Calculated properties

| crystal | system | method | change in zero-point energy from the adsorbed reactant to the transition state [eV] | ZPE correction to the transition-state energy relative to the separated reactants [eV] | zero-point vibrational energy (ZPVE) correction to the coadsorption energy of the two unreacted molecules [eV] | zero-point contribution to ΔE_rxn from separated reactants to separated products [eV] |
|---|---|---|---|---|---|---|
| (111)-oriented silicon in which every top surface atom carries one H atom | etch step (*Si)GeH2F + HF(g) + H2O(g) → *SiH + GeH2F2(g) + H2O(g) (HF breaking the last Ge-Si back bond, with H2O as the proton's relay), simulation cell of 1.15 nm² | r²SCAN+rVV10 | -0.10 | 0.07 | 0.17 | 0.01 |